compound  case  functional  remark  result
bare Cu(111) surface  reaction RuO4 → RuO3* + O* at a full inhibitor layer of hexafluoroacetylacetone (enol) (bound by Hhfac → C5HO2F6* + ½ H2; 2.7 per nm²), less one molecule per cell,, 1.48 nm² supercell, gas pressure 10 Pa  transition-state theory on r2SCAN+rVV10  not checked against measurements; an unconfirmed saddle; the inhibitors move aside, over an unknown barrier; with estimated vibrations  kB T² d ln k/dT for the reaction from the adsorbed state at 250 °C 0.74 eV; log10(A / s⁻¹) for the reaction from the adsorbed state at 250 °C 13.2; decadic logarithm of the rate coefficient in s⁻¹ for reaction out of the adsorbed state at 250 °C 6.1; log10 of the back-reaction rate constant in s⁻¹ at 250 °C 10.6; log10 of the site-normalised forward rate (s⁻¹) at 250 °C, reverse step neglected 4.2
amorphous Ta2O5 with 4.7 OH per nm²  reaction [C2H5O]* + Ru(EtCp)2 → EtCp* + [C2H5O]Ru(EtCp) (Ru(EtCp)2 = bis(ethylcyclopentadienyl)ruthenium) at a full inhibitor layer of ethanol (bound by EtOH + OH* → C2H5O* + H2O; 4.7 per nm²), 1.27 nm² cell, gas at 10 Pa  transition-state theory on optB88-vdW//r2SCAN+rVV10  not checked against measurements; from a constrained structure, not a true saddle; one patch of a glass that a learned potential made; the products lie above the transition state; the slab has a lower form; with estimated vibrations  kB T² d ln k/dT for the reaction from the adsorbed state at 250 °C 2.69 eV; decadic logarithm of the rate coefficient in s⁻¹ for reaction out of the adsorbed state at 250 °C -13.9; log10 of the reaction probability per impingement at T = 250 °C -25.0
SiOCH model surface of methylated a-SiO2 (2.8 Si-CH3/nm², 1.4 OH/nm²)  reaction O-H* + Si3H8 → O-SiH(SiH3)2* + H2, 1.45 nm² supercell, gas pressure 10 Pa  transition-state theory on ωB97M-V//r2SCAN+rVV10  r2SCAN+rVV10 missed its lab check on sticking probabilities; one patch of a glass that a learned potential made; the slab may have a lower form  kB T² d ln k/dT for the reaction from the adsorbed state at 250 °C 1.63 eV; decadic logarithm of the rate coefficient in s⁻¹ for reaction out of the adsorbed state at 250 °C -3.7; log10 of the back-reaction rate constant in s⁻¹ at 250 °C -11.2; log10 of the reaction probability per impingement at T = 250 °C -16.0
amorphous Si3N4 with surface densities of 4.3 NH2 and 4.3 NH per nm²  reaction C2H3O2* + H2 → AcOH + H* at a full inhibitor layer of acetic acid (bound by AcOH + NH2* → C2H3O2* + NH3; 4.3 per nm²), 1.16 nm² supercell, gas pressure 10 Pa  transition-state theory on r2SCAN+rVV10  this method missed its lab check on layers' densities and losses; its edge-sharing tetrahedra may be unusually reactive; one patch of a glass that a learned potential made; the slab has a lower form  kB T² d ln k/dT for the reaction from the adsorbed state at 250 °C 1.98 eV; log10(A / s⁻¹) for the reaction from the adsorbed state at 250 °C 9.2; decadic logarithm of the rate coefficient in s⁻¹ for reaction out of the adsorbed state at 250 °C -9.8; log10 of the back-reaction rate constant in s⁻¹ at 250 °C -2.1; Arrhenius desorption energy E_des of the gaseous product, T = 250 °C 0.65 eV; lg(A/s⁻¹), desorption of the gaseous product, T = 250 °C 16.8
bare W(110) surface  reaction Ru(EtCp)2 → C14H17Ru* + H* (by C-H scission; Ru(EtCp)2 = bis(ethylcyclopentadienyl)ruthenium) at a full inhibitor layer of trimethoxy(propyl)silane (bound by Si(nPr)(OMe)3 → SiC5H13O2* + CH2O* + ½ H2; 2.0 per nm²), 1.48 nm² supercell, gas pressure 10 Pa  transition-state theory on r2SCAN+rVV10  not checked against measurements; the inhibitors move aside, over an unknown barrier; with estimated vibrations  kB T² d ln k/dT for the reaction from the adsorbed state at 250 °C 1.04 eV; log10(A / s⁻¹) for the reaction from the adsorbed state at 250 °C 12.6; decadic logarithm of the rate coefficient in s⁻¹ for reaction out of the adsorbed state at 250 °C 2.6; log10 of the back-reaction rate constant in s⁻¹ at 250 °C 2.3; log10 of the reaction probability per impingement at T = 250 °C -6.8
amorphous Al2O3 with 7.2 OH per nm²  reaction O-H* + Ru(cymene)(chd) → O-Ru(cymene)(chd·H)* (Ru(cymene)(chd) = (1,3-cyclohexadiene)(p-cymene)ruthenium), 1.11 nm² cell, gas at 10 Pa  transition-state theory on optB88-vdW//r2SCAN+rVV10  r2SCAN+rVV10 missed its lab check on sticking probabilities; a lower path may exist; crowded by its periodic images; includes a surface proton's move; one patch of a glass that a learned potential made; the saddle may be that of another motion; the slab has a lower form  kB T² d ln k/dT for the reaction from the adsorbed state at 250 °C 0.92 eV; decadic logarithm of the rate coefficient in s⁻¹ for reaction out of the adsorbed state at 250 °C 2.7; log10 of the site-normalised forward rate (s⁻¹) at 250 °C, reverse step neglected 1.4
hydroxylated m-ZrO2(-111) with 4.5 bridging OH/nm²  reaction [C2H5O]* + Hf(NMe2)4 → NMe2* + [C2H5O]Hf(NMe2)3 (Hf(NMe2)4 = tetrakis(dimethylamido)hafnium) at a full inhibitor layer of ethanol (bound by EtOH + OH* → C2H5O* + H2O; 4.5 per nm²), 1.33 nm² supercell, gas pressure 10 Pa  transition-state theory on rev-vdW-DF2//r2SCAN+rVV10  not checked against measurements; from a constrained structure, not a true saddle; with estimated vibrations  kB T² d ln k/dT for the reaction from the adsorbed state at 250 °C 1.70 eV; decadic logarithm of the rate coefficient in s⁻¹ for reaction out of the adsorbed state at 250 °C -9.3; log10 of the reaction probability per impingement at T = 250 °C -24.2
bare Ru(0001)  reaction HfI4 → HfI4* (between the inhibitors) at a full inhibitor layer of 3-hexyne (bound by hexyne → C6H9* + ½ H2; 3.2 per nm²), less one molecule per cell,, 1.57 nm² cell, gas at 10 Pa  transition-state theory on r2SCAN+rVV10  not checked against measurements; from a constrained structure, not a true saddle; the inhibitors move aside, over an unknown barrier; the top may be a constrained point on the way into the layer; with estimated vibrations  kB T² d ln k/dT for the reaction from the adsorbed state at 250 °C 0.37 eV; log10(A / s⁻¹) for the reaction from the adsorbed state at 250 °C 13.4; decadic logarithm of the rate coefficient in s⁻¹ for reaction out of the adsorbed state at 250 °C 9.8; log10 of the back-reaction rate constant in s⁻¹ at 250 °C -16.0; log10 of the reaction probability per impingement at T = 250 °C -3.7
a-TiO2 with an OH site density of 4.1 sites/nm²  reaction C3H9OSi* + H2O → C3H10OSi + OH* at a full inhibitor layer of (dimethylamino)trimethylsilane (bound by SiMe3(NMe2) + H* → SiC3H9* + C2H7N; 3.4 per nm²), 1.46 nm² supercell, gas pressure 10 Pa  transition-state theory on HSE06-D3(BJ)//r2SCAN+rVV10  r2SCAN+rVV10 missed its lab check on layers' densities and losses; one patch of a glass that a learned potential made  kB T² d ln k/dT for the reaction from the adsorbed state at 250 °C 0.75 eV; decadic logarithm of the rate coefficient in s⁻¹ for reaction out of the adsorbed state at 250 °C 4.2; log10 of the back-reaction rate constant in s⁻¹ at 250 °C 12.6; log10 of the reaction probability per impingement at T = 250 °C -8.3
AlN(0001) surface terminated by NH2 on three quarters of the top Al and by NH3 on the remaining quarter  reaction Mo(MeCp)(CO)2(NO) → Mo(MeCp)(CO)(NO)* + CO (Mo(MeCp)(CO)2(NO) = dicarbonyl(methylcyclopentadienyl)(nitrosyl)molybdenum), 1.00 nm² supercell, gas pressure 10 Pa  transition-state theory on optB88-vdW//r2SCAN+rVV10  r2SCAN+rVV10 missed its lab check on sticking probabilities; the polar slab has an unscreened field  kB T² d ln k/dT for the reaction from the adsorbed state at 250 °C 1.66 eV; decadic logarithm of the rate coefficient in s⁻¹ for reaction out of the adsorbed state at 250 °C -3.2; log10 of the back-reaction rate constant in s⁻¹ at 250 °C 6.3; log10 of the reaction probability per impingement at T = 250 °C -14.0
a-HfO2 with an OH site density of 6.7 sites/nm²  reaction O-H* + SiMe(NMe2)3 → O-SiMe(NMe2)2* + HNMe2 (SiMe(NMe2)3 = tris(dimethylamino)(methyl)silane), 1.19 nm² supercell, gas pressure 10 Pa  transition-state theory on r2SCAN+rVV10  this method missed its lab check on sticking probabilities; one patch of a glass that a learned potential made  kB T² d ln k/dT for the reaction from the adsorbed state at 250 °C 1.15 eV; log10(A / s⁻¹) for the reaction from the adsorbed state at 250 °C 11.5; decadic logarithm of the rate coefficient in s⁻¹ for reaction out of the adsorbed state at 250 °C 0.5; log10 of the back-reaction rate constant in s⁻¹ at 250 °C -4.1; log10 of the reaction probability per impingement at T = 250 °C -8.3
bare Mo(110) surface  reaction MoCl5 → MoCl4* + Cl* at a full inhibitor layer of methanethiol (bound by MeSH → CH3S* + ½ H2; 7.8 per nm²), less one molecule per cell,, 1.54 nm² supercell, gas pressure 10 Pa  transition-state theory on optB88-vdW//r2SCAN+rVV10  not checked against measurements; each molecule is taken to wait as the bound ion; from a constrained structure, not a true saddle; the adsorbed precursor is ionized, so this holds only at about one per cell; the inhibitors move aside, over an unknown barrier; with estimated vibrations  kB T² d ln k/dT for the reaction from the adsorbed state at 400 °C 1.27 eV; decadic logarithm of the rate coefficient in s⁻¹ for reaction out of the adsorbed state at 400 °C 2.5; log10 of the site-normalised forward rate (s⁻¹) at 400 °C, reverse step neglected 2.5